compound & symmetry & case & theory & remark & result \\
\hline
amorphous In-Ga oxide (In:Ga = 1:5) & - & O atom (bonded to 1 In and 2 Ga at 1.84 to 2.17 Å), defect-free, quenched sample 1 & r²SCAN & such values missed their lab check; a learned potential made the glass & ¹⁷O NMR quadrupolar coupling parameter C_Q 5.63 MHz; electric field gradient asymmetry parameter 0.10 \\
Co(CH₃CH(CH₂)NC(CH₃)NCH(CH₃)CH₃)/CoAl(110) (Al/Co termination) & - & - & RPBE//rev-vdW-DF2 & the same calculation in rev-vdW-DF2 missed its lab check; the program warned about an electronic state & formation energy w.r.t. Co(s) + CH₄(g) + NH₃(g) + H₂(g) 9.43 eV \\
alpha-Al₂O₃ & R3̄c, no. 167 & Cu interstitial defect (Cuᵢ), charge +3, spin 1, about S6 symmetry, nucleus: O with 4 Al at 1.91 to 2.12 Å and 1 Cu at 1.92 Å, 1.92 Å from the atom with the most spin, mean of 6 alike & r²SCAN on HSE06 geometries & in a test radical the isotropic part was over 25% off the all-electron value & ¹⁷O isotropic hyperfine coupling constant -21.6 MHz; uniaxial hyperfine constant b of the oxygen-17 nucleus (A∥ = a + 2b) -14.9 MHz \\
gas-phase dissociation Ta(NEt)H3⁻ → Ta(NEt)H2⁻ + H & - & - & ωB97M-V//ωB97X-D3(BJ) & not checked against measurements; a ground state's spin is unsure & 0 K dissociation energy 3.36 eV \\
interstitial H near the interface of SiO₂ with GaN of either polarity & - & 4.8 Å into the GaN from interface 2, the N face, (000-1), of GaN against SiO2, bonded to 1 N at charge +1, bonded to 3 Ga at charge -1 & r²SCAN & one site in one model; shallow levels aren't counted & preferred charge state in the p-type limit (Fermi level at the GaN VBM) 1 e; stable charge state at the CBM of GaN -1 e \\
strontium-doped Hf₀.₅Zr₀.₅O₂ in the polar Pca2_1 phase, Sr on 3.12% of cation sites with compensating V_O on 1.56% of O sites & - & (111) film at -2% biaxial strain, one quasi-random Zr16Hf15SrO63 cell & r²SCAN & not checked against measurements & unit-cell dimension a 5.230 angstrom; cell length b 5.024 angstrom; c-axis lattice parameter 5.070 angstrom \\
the gas-phase dissociation IrCp(CO)(NMe3) → Ir(CO)(NMe3) + Cp & - & - & r²SCAN-D4//ωB97X-D3(BJ) & not checked against measurements & ΔE_diss(0 K) 2.88 eV \\
the gas-phase reaction RuHI2 → RuI + HI & - & - & PBE0-D3(BJ) & - & absolute value of the TS imaginary frequency 684 1/cm; TS Ru-H bond distance (cleaving bond) 2.677 angstrom; TS Ru-I bond distance (cleaving bond) 2.679 angstrom; length of the incipient I-H bond at the first-order saddle point 1.646 angstrom \\
Al₀.₇₅Sc₀.₂₅N:Be,O (rock salt, Be cation fraction 4.17%, O anion fraction 4.17%) & - & stress-free, one quasi-random Al34Sc12Be2N46O2 cell & GGA-PBEsol & the same calculation in r2SCAN+rVV10 missed its lab check & relative energy (wurtzite phase = 0) 91.5 meV per formula unit \\
a-InGaZnO₄ & - & nearest metal to an H on metal at an O vacancy holding one H (charge +1) & r²SCAN ΔSCF & not checked against measurements; a learned potential made the glass; without the cell's charged background, about 0.2 eV higher per unit of positive charge; some sites include a lasting rearrangement of the glass & mean Ga 2p core-level binding-energy shift over 22 Ga sites (relative to the Ga mean in the defect-free film) 0.14 eV; lowest Ga 2p binding energy shift among 22 Ga sites with respect to the Ga average in the defect-free film -0.32 eV; Ga 2p core-level shift (CLS) from the mean Ga 2p BE of the defect-free film, maximum across the 22 sites that are Ga 0.56 eV; relative Ga 2p binding energy (Ga mean in the defect-free film set to zero), mean across the 15 sites with 3 O + 1 H coordination 0.10 eV; relative Ga 2p binding energy (Ga mean in the defect-free film set to zero), mean across the 7 sites with 4 O + 1 H coordination 0.22 eV \\
gaseous NEtMe & - & name: ethylmethylaminyl radical & B2GP-PLYP-D3(BJ)//ωB97X-D3(BJ) & - & adiabatic electron affinity (AEA) 0.57 eV \\
aqueous-phase conversion of [In(H₂O)₆]³⁺ to [In(C₆H₄NO₂)(H₂O)₄]²⁺ by uptake of C₆H₄NO₂⁻ and loss of 2 H₂O & - & ligand, in any protonation state: picolinate & PBE0-D3(BJ)/SMD//B3LYP-D4 with 12 explicit outer waters & the same calculation in ωB97M-V/SMD missed its lab check; the method's mean absolute error on like measurements is 2.2 log units & decadic logarithm of the complexation constant at 25 °C 11.2 \\
amorphous Ga2O3 & - & O atom (bonded to 3 Ga; 2.76 Å from the defect) at an O vacancy holding one H (charge +1; as H on metal; the missing O was bonded to 4 Ga; nearest metals Ga at 1.8 Å, Ga at 2.1 Å, Ga at 2.2 Å, Ga at 2.3 Å and Ga at 3.4 Å) & r²SCAN & not checked against measurements; a learned potential made the glass; without the cell's charged background, about 0.2 eV higher per unit of positive charge; with the core hole its sign may differ & initial-state O 1s core-level binding energy shift relative to the O average in the defect-free film 0.25 eV; initial-state ΔBE(O 1s) vs. the same atom without the defect -0.06 eV \\
Si(001)-(2×1) slab with the remaining surface sites passivated by hydrogen & - & band of the rock of SiH2 bonded to Cl and Ge (one mode per cell) at the reacting site after the step SiH2Cl2(g) → SiH2Cl* + Cl* (at the two atoms of one dimer (bare Si and bare Ge)), 2.4 nm² cell & GGA-PBEsol & the product may have lower forms & vibrational frequency in the harmonic approximation 442 1/cm \\
the gas-phase dissociative ionization e⁻ + Ni(CO)2(NCMe) → Ni(CO)2⁺ + MeCN + 2 e⁻ & - & NCMe: acetonitrile & ωB97M-V//ωB97X-D3(BJ) & not checked against measurements; far from the other functionals; the double hybrid and the other functionals disagree & thermochemical threshold at 0 K 8.11 eV \\
strontium-doped HfO₂ in the polar Pca2_1 phase, Sr on 6.25% of cation sites with compensating V_O on 3.12% of O sites & - & (111) film at -2% biaxial strain, one quasi-random Hf30Sr2O62 cell, single domain, axis 1 the long one and 3 along the polarization as counted from fluorite & DFT-LDA & not checked against measurements & d33,f along the film normal -5.63 pm/V \\
ZrO₂ (amorphous) & - & reaction Zr-O + NH3 → Zr-NH2 + H-O of one molecule with one Zr-O bond, at one 2.18 Å bond picked for a low product, with the attacked Zr bonded to 6 O, and the leaving O to 4 Zr at angles of 100°, 103° and 106° to the bond & transition-state theory on r²SCAN+rVV10 & not checked against measurements; a learned potential made the glass; other bonds change too; the attacked bond doesn't fully break; no tunnelling or back reaction & common logarithm of the preexponential factor A in s⁻¹ (T = 25 °C, zero-point contribution included) 15.0; common logarithm of the preexponential factor A in s⁻¹ (T = 400 °C, zero-point contribution included) 13.8; common logarithm of the preexponential factor A in s⁻¹ (T = 900 °C, zero-point contribution included) 13.4 \\
(CH₃)₃CNH₂ + O → CH₃C(CH₂)(CH₃)NH₂ + OH reaction with all species adsorbed on W(110) & - & - & r²SCAN+rVV10//rev-vdW-DF2 & not checked against measurements & energy change of the surface reaction, each species adsorbed on its own 0.57 eV \\
(0001)-oriented AlN with NH₂ (θ = 0.75) and NH₃ (θ = 0.25) on separate top Al atoms, after Cl-for-NH₂ substitution at an areal density of 9.0 × 10¹⁴ cm⁻² & - & reaction NH2(surface) + HCl(g) → Cl(surface) + NH3(g), 1.00 nm² cell & HSE06//r²SCAN+rVV10 & not checked against measurements; the polar slab has an unscreened field & average reaction energy from zero to this coverage -0.70 eV; mean energy change of the reaction on going from 6.0 nm⁻² to this coverage -0.27 eV \\
non-crystalline In–Ga–Zn oxide with [In]:[Ga]:[Zn] = 1:3:2 & - & O atom (bonded to 2 Ga and 1 Zn; 3.38 Å from the defect) at interstitial H (charge +1; as a hydroxyl; nearest metals Ga at 2.5 Å, Zn at 2.6 Å, Zn at 2.6 Å, Zn at 2.7 Å and Zn at 2.7 Å) & r²SCAN & not checked against measurements; a learned potential made the glass; without the cell's charged background, about 0.2 eV higher per unit of positive charge; with the core hole its sign may differ & initial-state O 1s core-level binding energy shift relative to the O average in the defect-free film 0.14 eV; initial-state ΔBE(O 1s) vs. the same atom without the defect 0.05 eV \\
SrTiO₃-based perovskite alloy with 1 Y on the Ti sublattice and 1 F on the O sublattice per 8 formula units & - & lowest arrangement found, stress-free, space group P1 & r²SCAN+rVV10 & not checked against measurements & relative contribution of O orbitals to the VB edge 0.96; Ti character of the CBM 0.90; O character of the CBM 0.07 \\
amorphous HfO₂ surface with an OH density of 6.7 nm⁻² & - & reaction O-H* + Ta(NMe2)5 → O-Ta(NMe2)4* + HNMe2 (Ta(NMe2)5 = pentakis(dimethylamido)tantalum), 1.19 nm² cell, gas at 10 Pa & transition-state theory on optB88-vdW//r²SCAN+rVV10 & r2SCAN+rVV10 missed its lab check on sticking probabilities; a lower, reacted state exists; an upper limit; no saddle was found; one patch of a glass that a learned potential made & log10 of the net turnover frequency in s⁻¹ at 150 °C, neglecting competing reactions 4.1; log10 of the net turnover frequency in s⁻¹ at 250 °C, neglecting competing reactions 4.1; log10 of the net turnover frequency in s⁻¹ at 350 °C, neglecting competing reactions 4.0; log10 of the net turnover frequency in s⁻¹ at 450 °C, neglecting competing reactions 4.0 \\
reactant complex of the gas-phase abstraction Nb((CH3)3CN)(N(CH3)2)3 + H → Nb((CH3)3CN)(CH3NCH2)(N(CH3)2)2 + H2 & - & doublet & ωB97X-D3(BJ) & - & total spin population on the atoms of the first reactant 0.85 \\
4H-SiC & P6₃mc, no. 186 & interstitial C (Cᵢ), 4H polytype, charge 0, Cs symmetry, local vibrational mode: the 2nd highest of 4, an asymmetric Si-C-Si stretch & r²SCAN & the ground state's spin is unsure & fractional contribution of the defect's carbon atom to the kinetic energy of the mode 0.76; squared amplitude of the normalised mass-weighted eigenvector on a Si atom 1.77 Å from the defect C, larger of 2 such values 0.10; kinetic energy fraction of the mode localized on the smaller contributor of the 2 Si neighbors at 1.77 Å from the defect C 0.10; vibration angle of the defect's C atom with respect to the c-axis 90 ° \\